Calculated properties

TiMoB$_2$ (titanium molybdenum boride) in Amm2 | r2SCAN | electronic density of states at the Fermi level N(E$_F$): 0.17 per eV per atom
CaAgBi intermetallic in P6$_3$/mmc | r²SCAN+rVV10 | electronic density of states at the Fermi level N(E$_F$): 0.039 per eV per atom